Computed values

DFT-HSE06 run on BeO [P42/mnm] finished: calculated band gap = 9.1 eV [experiment: BeO (P63mc): band gap = 10.4 eV]
DFT-PBEsol run on hexagonal Ti₂CuPtGa₂ [P6̄m2, no. 187] finished: bulk modulus B_0 = 159 GPa